First-principles data

amorphous Ga-Zn-O with Ga:Zn = 2:1, O atom (bonded to 2 Ga and 1 Zn; 3.90 Å from the defect) at interstitial H (charge -1; as a hydroxyl; nearest metals Zn at 2.4 Å, Zn at 2.5 Å, Zn at 2.6 Å, Zn at 2.8 Å and Ga at 2.8 Å) by LAK on r2SCAN geometries (remark: such values missed their lab check; a learned potential made the glass; metals trap two of the electrons, and in HSE06 such forms are almost never as stable as charge +1; includes a lasting rearrangement of the glass) => oxygen-17 quadrupolar coupling C_Q 4.55 MHz
a-InGaZnO4 cooled at a rate of 270 × 10¹² K/s, O atom (bonded to 3 In and 1 Ga at 1.89 to 2.32 Å), defect-free, quenched sample 6 by r2SCAN with semicore states (remark: such values missed their lab check; a learned potential made the glass) => oxygen-17 quadrupolar coupling C_Q -4.19 MHz
a-InGaZnO (In:Ga:Zn = 2:2:1), O atom (bonded to 1 In and 2 Ga at 1.86 to 2.20 Å), defect-free, quenched sample 2 by r2SCAN with semicore states (remark: such values missed their lab check; a learned potential made the glass; the sign means little, as η is near 1) => oxygen-17 quadrupolar coupling C_Q -2.39 MHz
amorphous In-Zn-O with In:Zn = 2:1, O atom (bonded to 3 In at 2.01 to 2.14 Å), defect-free, quenched sample 2 by r2SCAN with semicore states (remark: such values missed their lab check; a learned potential made the glass) => oxygen-17 quadrupolar coupling C_Q 5.31 MHz
amorphous In-Ga-Zn oxide (In:Ga:Zn = 3:2:1), O atom (bonded to 3 In and 1 Zn; 3.08 Å from the defect) at interstitial H (charge -1; as a hydroxyl; nearest metals Ga at 2.3 Å, Zn at 2.5 Å, Ga at 2.6 Å, In at 2.8 Å and In at 2.8 Å) by r2SCAN (remark: such values missed their lab check; a learned potential made the glass; metals trap two of the electrons, and in HSE06 such forms are almost never as stable as charge +1; includes a lasting rearrangement of the glass) => oxygen-17 quadrupolar coupling C_Q 3.01 MHz, electric-field-gradient (EFG) asymmetry η 0.53
a-InGaZnO (In:Ga:Zn = 1:2:1), O atom (bonded to 3 Ga and 1 Zn; 2.92 Å from the defect) at an O vacancy (charge 0; the missing O was bonded to 2 Ga and 1 Zn; nearest metals Ga at 1.5 Å, Ga at 1.6 Å, Zn at 2.1 Å, Zn at 3.4 Å and Ga at 3.5 Å) by HSE06 on r2SCAN geometries (remark: such values missed their lab check; a learned potential made the glass) => oxygen-17 quadrupolar coupling C_Q 4.12 MHz
amorphous-phase In2O3, O atom (bonded to 4 In at 2.10 to 2.38 Å), defect-free, quenched sample 4 by HSE06 on r2SCAN geometries (remark: such values missed their lab check; a learned potential made the glass) => oxygen-17 quadrupolar coupling C_Q -1.48 MHz
amorphous In-Ga-O with In:Ga = 1:2, O atom (bonded to 3 Ga; 2.84 Å from the defect) at an O vacancy (charge 0; the missing O was bonded to 2 In and 2 Ga; nearest metals Ga at 1.5 Å, In at 1.9 Å, In at 2.3 Å, Ga at 2.5 Å and Ga at 3.4 Å) by HSE06 on r2SCAN geometries (remark: such values missed their lab check; a learned potential made the glass) => oxygen-17 quadrupolar coupling C_Q 6.30 MHz